First-principles data

B1 YTe by r2SCAN+rVV10 => reflectance dip wavelength 470 nm, R at the reflectance dip 8 %
Ca2Pd6P3 in P-62m, No. 189 by r2SCAN meta-GGA => reflectance dip wavelength 580 nm, R at the reflectance dip 50 %
Ag3TeS4 in I-42m, No. 121 by r2SCAN+rVV10 => reflectance dip wavelength 600 nm, R at the reflectance dip 32 %
BaAg2Ga2 in I4/mmm, No. 139 by r2SCAN meta-GGA => reflectance dip wavelength 550 nm, R at the reflectance dip 58 %